r²SCAN predicts that the Mössbauer signal from 155Gd nuclei in NiGdSb$_{2}$ (space group P4/nmm) has a δ(Gd) relative to the SmPd$_{3}$ source of 0.63 mm/s, a Gd Mössbauer quadrupole coupling constant e²qQ of -1.63 mm/s, a zz component of the Gd electric-field-gradient tensor in its principal axis system of -3.71 ×10²¹ V/m² and a (V$_{xx}$ − V$_{yy}$)/V$_{zz}$ at the Gd site of 0.00.

r²SCAN predicts that the Mössbauer signal from 155Gd nuclei in CuMgGd (space group P-62m) has a δ(Gd) relative to the SmPd$_{3}$ source of 0.26 mm/s, a Gd Mössbauer quadrupole coupling constant e²qQ of 2.42 mm/s, a zz component of the Gd electric-field-gradient tensor in its principal axis system of 5.50 ×10²¹ V/m² and a (V$_{xx}$ − V$_{yy}$)/V$_{zz}$ at the Gd site of 0.16.

r²SCAN gives the Mössbauer signal from 155Gd nuclei in Gd$_{2}$CuSe$_{4}$O$_{12}$ (space group P2$_{1}$/c) a δ(Gd) relative to the SmPd$_{3}$ source of 0.62 mm/s, a Gd Mössbauer quadrupole coupling constant e²qQ of 6.06 mm/s, a zz component of the Gd electric-field-gradient tensor in its principal axis system of 13.8 ×10²¹ V/m² and a (V$_{xx}$ − V$_{yy}$)/V$_{zz}$ at the Gd site of 0.39.

r²SCAN gives the Mössbauer signal from 155Gd nuclei in IrGdK$_{2}$O$_{6}$ (space group Fm-3m) a δ(Gd) relative to the SmPd$_{3}$ source of 0.50 mm/s and a Gd Mössbauer quadrupole coupling constant e²qQ of 0.00 mm/s.

r²SCAN gives the Mössbauer signal from 155Gd nuclei in Sn$_{2}$Ni$_{2}$Gd (space group P4/nmm) a δ(Gd) relative to the SmPd$_{3}$ source of 0.62 mm/s, a Gd Mössbauer quadrupole coupling constant e²qQ of 1.58 mm/s, a zz component of the Gd electric-field-gradient tensor in its principal axis system of 3.58 ×10²¹ V/m² and a (V$_{xx}$ − V$_{yy}$)/V$_{zz}$ at the Gd site of 0.05.

r2SCAN+rVV10 gives the Mössbauer signal from 155Gd nuclei in GdCsSeS (space group P6$_{3}$mc) a δ(Gd) relative to the SmPd$_{3}$ source of 0.52 mm/s, a Gd Mössbauer quadrupole coupling constant e²qQ of 2.06 mm/s, a zz component of the Gd electric-field-gradient tensor in its principal axis system of 4.67 ×10²¹ V/m² and a (V$_{xx}$ − V$_{yy}$)/V$_{zz}$ at the Gd site of 0.01.

r²SCAN gives the 155Gd Mössbauer spectrum of GdOF (space group R-3m) a δ(Gd) relative to the SmPd$_{3}$ source of 0.56 mm/s, a Gd Mössbauer quadrupole coupling constant e²qQ of 1.08 mm/s, a zz component of the Gd electric-field-gradient tensor in its principal axis system of 2.45 ×10²¹ V/m² and a (V$_{xx}$ − V$_{yy}$)/V$_{zz}$ at the Gd site of 0.00.

r²SCAN gives the Mössbauer signal from 155Gd nuclei in HfGdF$_{7}$ (space group P2$_{1}$) a δ(Gd) relative to the SmPd$_{3}$ source of 0.63 mm/s, a Gd Mössbauer quadrupole coupling constant e²qQ of 3.64 mm/s, a zz component of the Gd electric-field-gradient tensor in its principal axis system of 8.27 ×10²¹ V/m² and a (V$_{xx}$ − V$_{yy}$)/V$_{zz}$ at the Gd site of 0.78.

r2SCAN+rVV10 gives the Mössbauer signal from 155Gd nuclei in AgGdBaPo$_{3}$ (space group Cmcm) a δ(Gd) relative to the SmPd$_{3}$ source of 0.57 mm/s, a Gd Mössbauer quadrupole coupling constant e²qQ of 1.36 mm/s, a zz component of the Gd electric-field-gradient tensor in its principal axis system of 3.10 ×10²¹ V/m² and a (V$_{xx}$ − V$_{yy}$)/V$_{zz}$ at the Gd site of 0.80.

r²SCAN predicts that the Mössbauer signal from 155Gd nuclei in Ag$_{6}$GdO$_{8}$Cl (space group Fm-3m) has a δ(Gd) relative to the SmPd$_{3}$ source of 0.51 mm/s and a Gd Mössbauer quadrupole coupling constant e²qQ of 0.00 mm/s.

r2SCAN+rVV10 gives the Mössbauer signal from 155Gd nuclei in GdTl$_{3}$S$_{3}$ (space group P2$_{1}$/m) a δ(Gd) relative to the SmPd$_{3}$ source of 0.48 mm/s, a Gd Mössbauer quadrupole coupling constant e²qQ of 1.33 mm/s, a zz component of the Gd electric-field-gradient tensor in its principal axis system of 3.02 ×10²¹ V/m² and a (V$_{xx}$ − V$_{yy}$)/V$_{zz}$ at the Gd site of 0.28.

r²SCAN gives the Mössbauer signal from 155Gd nuclei in MgGd (space group P4/mmm) a δ(Gd) relative to the SmPd$_{3}$ source of 0.28 mm/s, a Gd Mössbauer quadrupole coupling constant e²qQ of 1.03 mm/s, a zz component of the Gd electric-field-gradient tensor in its principal axis system of 2.35 ×10²¹ V/m² and a (V$_{xx}$ − V$_{yy}$)/V$_{zz}$ at the Gd site of 0.00.

r²SCAN predicts that the Mössbauer signal from 155Gd nuclei in AlCdGd$_{3}$S$_{7}$ (space group P6$_{3}$) has a δ(Gd) relative to the SmPd$_{3}$ source of 0.58 mm/s, a Gd Mössbauer quadrupole coupling constant e²qQ of -4.47 mm/s, a zz component of the Gd electric-field-gradient tensor in its principal axis system of -10.2 ×10²¹ V/m² and a (V$_{xx}$ − V$_{yy}$)/V$_{zz}$ at the Gd site of 0.06.

r²SCAN predicts that the Mössbauer signal from 155Gd nuclei in IrCrGdO$_{6}$ (space group P-31c) has a δ(Gd) relative to the SmPd$_{3}$ source of 0.53 mm/s, a Gd Mössbauer quadrupole coupling constant e²qQ of -2.30 mm/s, a zz component of the Gd electric-field-gradient tensor in its principal axis system of -5.24 ×10²¹ V/m² and a (V$_{xx}$ − V$_{yy}$)/V$_{zz}$ at the Gd site of 0.00.

r²SCAN predicts that the Mössbauer signal from 155Gd nuclei in TaGd$_{2}$CeO$_{7}$ (space group Cmcm) has a δ(Gd) relative to the SmPd$_{3}$ source of 0.53 mm/s, a Gd Mössbauer quadrupole coupling constant e²qQ of -7.70 mm/s, a zz component of the Gd electric-field-gradient tensor in its principal axis system of -17.5 ×10²¹ V/m² and a (V$_{xx}$ − V$_{yy}$)/V$_{zz}$ at the Gd site of 0.90.

r2SCAN+rVV10 predicts that the Mössbauer signal from 155Gd nuclei in BiPdGd (space group F-43m) has a δ(Gd) relative to the SmPd$_{3}$ source of 0.43 mm/s, a Gd Mössbauer quadrupole coupling constant e²qQ of -0.03 mm/s, a zz component of the Gd electric-field-gradient tensor in its principal axis system of -0.069 ×10²¹ V/m² and a (V$_{xx}$ − V$_{yy}$)/V$_{zz}$ at the Gd site of 0.00.

r²SCAN gives the 155Gd Mössbauer spectrum of GdPu2H8 (space group Immm) a δ(Gd) relative to the SmPd$_{3}$ source of 0.52 mm/s, a Gd Mössbauer quadrupole coupling constant e²qQ of 3.68 mm/s, a zz component of the Gd electric-field-gradient tensor in its principal axis system of 8.36 ×10²¹ V/m² and a (V$_{xx}$ − V$_{yy}$)/V$_{zz}$ at the Gd site of 0.26.

r²SCAN predicts that the 155Gd Mössbauer spectrum of GdZnSn2 (space group P4/nmm) has a δ(Gd) relative to the SmPd$_{3}$ source of 0.61 mm/s, a Gd Mössbauer quadrupole coupling constant e²qQ of 0.75 mm/s, a zz component of the Gd electric-field-gradient tensor in its principal axis system of 1.71 ×10²¹ V/m² and a (V$_{xx}$ − V$_{yy}$)/V$_{zz}$ at the Gd site of 0.01.

r2SCAN+rVV10 gives the Mössbauer signal from 155Gd nuclei in InGdBa$_{2}$S$_{5}$ (space group Cmc2$_{1}$) a δ(Gd) relative to the SmPd$_{3}$ source of 0.49 mm/s, a Gd Mössbauer quadrupole coupling constant e²qQ of -2.04 mm/s, a zz component of the Gd electric-field-gradient tensor in its principal axis system of -4.63 ×10²¹ V/m² and a (V$_{xx}$ − V$_{yy}$)/V$_{zz}$ at the Gd site of 0.88.

r2SCAN+rVV10 predicts that the 155Gd Mössbauer spectrum of GdPSe2S2 (space group P-1) has a δ(Gd) relative to the SmPd$_{3}$ source of 0.56 mm/s, a Gd Mössbauer quadrupole coupling constant e²qQ of -3.33 mm/s, a zz component of the Gd electric-field-gradient tensor in its principal axis system of -7.57 ×10²¹ V/m² and a (V$_{xx}$ − V$_{yy}$)/V$_{zz}$ at the Gd site of 0.77.

r2SCAN+rVV10 gives the Mössbauer signal from 155Gd nuclei in CdGdFrTe$_{3}$ (space group Cmcm) a δ(Gd) relative to the SmPd$_{3}$ source of 0.55 mm/s, a Gd Mössbauer quadrupole coupling constant e²qQ of 2.93 mm/s, a zz component of the Gd electric-field-gradient tensor in its principal axis system of 6.65 ×10²¹ V/m² and a (V$_{xx}$ − V$_{yy}$)/V$_{zz}$ at the Gd site of 0.04.

r²SCAN gives the Mössbauer signal from 155Gd nuclei in CsGdSe$_{2}$O$_{8}$ (space group P-3) a δ(Gd) relative to the SmPd$_{3}$ source of 0.56 mm/s, a Gd Mössbauer quadrupole coupling constant e²qQ of -2.61 mm/s, a zz component of the Gd electric-field-gradient tensor in its principal axis system of -5.93 ×10²¹ V/m² and a (V$_{xx}$ − V$_{yy}$)/V$_{zz}$ at the Gd site of 0.00.

r²SCAN predicts that the 155Gd Mössbauer spectrum of Gd3InO6 (space group R-3) has a δ(Gd) relative to the SmPd$_{3}$ source of 0.49 mm/s, a Gd Mössbauer quadrupole coupling constant e²qQ of -6.48 mm/s, a zz component of the Gd electric-field-gradient tensor in its principal axis system of -14.7 ×10²¹ V/m² and a (V$_{xx}$ − V$_{yy}$)/V$_{zz}$ at the Gd site of 0.45.

r²SCAN gives the Mössbauer signal from 155Gd nuclei in CrGdTeO$_{6}$ (space group P-31c) a δ(Gd) relative to the SmPd$_{3}$ source of 0.55 mm/s, a Gd Mössbauer quadrupole coupling constant e²qQ of -3.75 mm/s, a zz component of the Gd electric-field-gradient tensor in its principal axis system of -8.53 ×10²¹ V/m² and a (V$_{xx}$ − V$_{yy}$)/V$_{zz}$ at the Gd site of 0.00.